Computed values

According to PBEsol ΔSCF on HSE06 geometries, a Hf atom (bonded to 6 O at 2.08 to 2.34 Å; 2.1 Å from the defect's centre; 1.1 Å into the orthorhombic Hf0.5Zr0.5O2 from the interface) at an O vacancy (charge -1; spin moment 1 μB; at the interface) in a stack of orthorhombic Hf0.5Zr0.5O2(100) on amorphous Al2O3 (remark: atoms' shifts narrowly missed their lab check; one small model of the interface; the alloy is an ordered stand-in; the frozen core made Hf's shifts 21% too large in test molecules) has an initial-state part of the defect-induced Hf 4f BE shift (same atom, with vs. without the defect) of -0.47 eV.